Calculated properties

polar orthorhombic (Pca21) ZrO₂ with Y on 6.25% of the cation sites and Nb on 6.25% of the cation sites, (001) film with εxx = εyy = +2% in the film plane, one Zr₂₈Y₂Nb₂O₆₄ SQS supercell, homogeneous reversal, former spacer layers carrying the polarization afterwards and former polar layers acting as spacers / HSE06 on r2SCAN+rVV10 geometries / calculated electronic band gap (at the transition state): 4.79 eV
orthorhombic antipolar HfO₂ (space group No. 61, Pbca) containing aluminum on 3.12% and vanadium on 3.12% of its cation sites, zero stress, one Hf₃₀AlVO₆₄ special quasirandom structure (SQS) / DFT (LDA) (remark: not checked against measurements) / calculated electronic band gap (counting any defect levels): 1.78 eV
antipolar orthorhombic (Pbca) Hf0.5Zr0.5O2 with Be on 3.12% of the cation sites and compensating vacancies on 1.56% of the O sites, clamped to the polar phase's (111) plane at +2% biaxial strain, in its own lowest orientation, one quasi-random Zr16Hf15BeO63 cell / HSE06 on r2SCAN+rVV10 geometries (remark: not checked against measurements) / calculated electronic band gap (counting any defect levels): 5.44 eV
P21/c ZrO₂ with 6.25% of the cations replaced by Nd, charge-balanced by O vacancies at 1.56% site concentration, epitaxially strained to the (001) plane of the polar phase at -2% biaxial strain, in its own lowest-energy orientation, single Zr₃₀Nd₂O₆₃ SQS / DFT (r2SCAN) (remark: not checked against measurements; 4f levels left out) / calculated electronic band gap (counting any defect levels): 4.00 eV
a parallel bilayer of MgBr2 on HfSe2 in AbC AbC stacking, sites lettered from the bottom, anions in capitals, strained to a common lattice / rev-vdW-DF2 with spin-orbit coupling (remark: not checked against measurements) / calculated electronic band gap: 0.43 eV
wurtzite AlN alloyed with Ca and Hf at 16.7% and 16.7% of the cation sites, respectively, (0001) film under -1% biaxial strain, one quasirandom Al₃₂Ca₈Hf₈N₄₈ supercell, lowest of the unconstrained polarization-reversal paths found, 48 f.u. reversed / HSE06 on r2SCAN+rVV10 geometries / calculated electronic band gap (at the transition state): 2.96 eV
perovskite KNbO3, (111) film at +2% biaxial strain, space group Cm / DD-PBE0 on r2SCAN+rVV10 geometries (remark: not checked against measurements) / calculated electronic band gap: 4.00 eV
monoclinic (P21/c) ZrO2 with Sc on 6.25% of the cation sites and H on 3.12% of the anion sites, stress-free, one quasi-random Zr30Sc2O62H2 cell / DFT-PBEsol (remark: not checked against measurements) / calculated electronic band gap (counting any defect levels): 3.72 eV
monoclinic (P21/c) Hf₀.₅Zr₀.₅O₂ with La on 6.25% of cation sites and Cl on 3.12% of anion sites, zero stress, one Hf₁₅Zr₁₅La₂O₆₂Cl₂ special quasirandom structure (SQS) / HSE06 on r2SCAN+rVV10 geometries (remark: not checked against measurements) / calculated electronic band gap (counting any defect levels): 5.28 eV
layered hexagonal phase of ZnO containing sodium at 16.7% and yttrium at 16.7% of the cation sites, constrained to stay flat, zero stress, one Zn₃₂Na₈Y₈O₄₈ special quasirandom structure (SQS) / DFT (LDA) (remark: the same calculation in HSE06 missed its lab check) / calculated electronic band gap (counting any defect levels): 1.35 eV
rock-salt SrO with 8 Ba for Sr in 16 formula units, one quasi-random cell, stress-free, space group P1 / DFT-PBEsol (remark: not checked against measurements) / calculated electronic band gap: 2.14 eV
GaN, layered hexagonal, buckling suppressed by constraint, In dopant on 16.7% of cation sites, lattice-matched in plane to wurtzite (0001), biaxially strained by +3%, one SQS supercell (Ga₄₀In₈N₄₈) / r2SCAN+rVV10 (remark: the same calculation in HSE06 missed its lab check) / calculated electronic band gap (counting any defect levels): 1.58 eV
Al:Hf₀.₅Zr₀.₅O₂ in the antipolar Pbca phase, 12.5 cation% Al, with compensating V_O on 3.12% of O sites, epitaxially strained to the (111) plane of the polar phase at 0% biaxial strain, in its own lowest-energy orientation, single Hf₁₄Zr₁₄Al₄O₆₂ SQS / HSE06 on r2SCAN+rVV10 geometries (remark: not checked against measurements) / calculated electronic band gap (counting any defect levels): 5.39 eV
monolayer of NbOCl₂ isostructural with NbOI₂, subjected to -1% biaxial strain, after structural optimization of a polar input geometry / PBEsol with spin-orbit coupling (remark: not checked against measurements) / calculated electronic band gap: 0.69 eV
praseodymium-doped HfO₂ in the polar Pca2_1 phase, Pr on 6.25% of cation sites with compensating V_O on 1.56% of O sites, zero stress, one Hf₃₀Pr₂O₆₃ special quasirandom structure (SQS) / HSE06 on r2SCAN+rVV10 geometries (remark: not checked against measurements; 4f levels left out) / calculated electronic band gap (counting any defect levels): 4.96 eV
polar orthorhombic (Pca21) ZrO2 with V on 3.12% of the cation sites and N on 1.56% of the anion sites, stress-free, one quasi-random Zr31VO63N cell / HSE06 on r2SCAN+rVV10 geometries (remark: not checked against measurements) / calculated electronic band gap (counting any defect levels): 3.80 eV
perovskite SrZrO3 with 2 Nb for Zr and 1 Sr vacancy in 8 formula units, lowest arrangement found, stress-free, space group P1 / HSE06 on r2SCAN+rVV10 geometries (remark: not checked against measurements) / calculated electronic band gap: 4.60 eV
tetragonal (P42/nmc) Hf0.5Zr0.5O2 with Ta on 12.5% of the cation sites and N on 6.25% of the anion sites, stress-free, one quasi-random Hf14Zr14Ta4O60N4 cell / HSE06 on r2SCAN+rVV10 geometries (remark: not checked against measurements) / calculated electronic band gap (counting any defect levels): 4.78 eV
chromium-doped wurtzite GaN (16.7% of cation sites), zero stress, one Ga₄₀Cr₈N₄₈ special quasirandom structure (SQS) / DFT (LDA) (remark: the same calculation in HSE06 missed its lab check) / calculated electronic band gap (counting any defect levels): 0.00 eV
non-polar orthorhombic (Pbcn) Hf0.5Zr0.5O2 with Sr on 3.12% of the cation sites and Ta on 6.25% of the cation sites, stress-free, one quasi-random Zr15Hf14Ta2SrO64 cell / DFT-PBEsol (remark: not checked against measurements) / calculated electronic band gap (counting any defect levels): 4.13 eV
coherent periodic TiO₂/ZrO₂ multilayer in the anatase structure with (100)-oriented layers, 3 cation layers alternating with 1, no applied stress, P21/m space group / DD-PBE0 on r2SCAN+rVV10 geometries (remark: not checked against measurements) / calculated electronic band gap: 3.72 eV
tetragonal (P42/nmc) HfO2 with Sr on 3.12% of the cation sites and W on 3.12% of the cation sites, stress-free, one quasi-random Hf30SrWO64 cell / DFT (LDA) (remark: not checked against measurements; the tetragonal cell is distorted, and is tetragonal only on average) / calculated electronic band gap (counting any defect levels): 2.91 eV
polar orthorhombic (Pca21) HfO2 with Tm on 6.25% of the cation sites and compensating vacancies on 1.56% of the O sites, stress-free, one quasi-random Hf30Tm2O63 cell / hybrid DFT (HSE06) (remark: not checked against measurements; 4f levels left out) / calculated electronic band gap (counting any defect levels): 5.02 eV
lithium and phosphorus co-doped GaN, rocksalt phase, at 8.33% and 8.33% of the cation sites, respectively, zero stress, one Ga₄₀Li₄P₄N₄₈ special quasirandom structure (SQS) / HSE06 on r2SCAN+rVV10 geometries (remark: this method missed its lab check) / calculated electronic band gap (counting any defect levels): 2.76 eV
polar orthorhombic (Pca21) Hf0.5Zr0.5O2 with Mg on 3.12% of the cation sites and compensating vacancies on 1.56% of the O sites, (001) film at +3% biaxial strain, one quasi-random Zr16Hf15MgO63 cell, uniform polarization reversal with oxygen crossing the cation planes, through Pbcm / HSE06 on r2SCAN+rVV10 geometries / calculated electronic band gap (at the transition state): 4.64 eV
Na-substituted perovskite KTaO₃ (1 Na on K sites per 8 formula units), stress-free, space group Pm-3m / HSE06 on r2SCAN+rVV10 geometries (remark: not checked against measurements) / calculated electronic band gap: 3.61 eV
rs-ZnO with 25 cation% Mn, zero stress, one Zn₃₆Mn₁₂O₄₈ special quasirandom structure (SQS) / r2SCAN+rVV10 (remark: the same calculation in HSE06 missed its lab check; a structure has almost no gap, so the k-mesh may be too coarse) / calculated electronic band gap (counting any defect levels): 0.00 eV
perovskite-phase KTaO₃, biaxially strained (110) film (-2%), space group Amm2 / DFT-PBEsol (remark: not checked against measurements) / calculated electronic band gap: 2.11 eV
monoclinic (P21/c) HfO2 with C on 1.56% of the anion sites and compensating vacancies on 1.56% of the O sites, stress-free, Hf32CO62 cell / HSE06 on r2SCAN+rVV10 geometries (remark: not checked against measurements) / calculated electronic band gap (counting any defect levels): 3.70 eV
layered hexagonal phase of AlN containing magnesium at 16.7% and titanium at 16.7% of the cation sites, constrained to stay flat, lattice-matched in plane to wurtzite (0001), biaxially strained by +3%, one SQS supercell (Al₃₂Mg₈Ti₈N₄₈) / HSE06 on r2SCAN+rVV10 geometries (remark: this method missed its lab check) / calculated electronic band gap (counting any defect levels): 1.51 eV
zincblende Al₀.₆₇Sc₀.₃₃N with 8.33% of the cations replaced by Zn and 8.33% of the anions by O, zero stress, one Al₂₈Sc₁₆Zn₄N₄₄O₄ special quasirandom structure (SQS) / HSE06 on r2SCAN+rVV10 geometries (remark: this method missed its lab check) / calculated electronic band gap (counting any defect levels): 3.74 eV
wurtzite AlN with Li on 8.33% of the cation sites and V on 8.33% of the cation sites, stress-free, one quasi-random Al40Li4V4N48 cell / HSE06 on r2SCAN+rVV10 geometries (remark: this method missed its lab check; a structure wasn't relaxed in its final electronic state; a structure has almost no gap, so the k-mesh may be too coarse) / calculated electronic band gap (counting any defect levels): 0.64 eV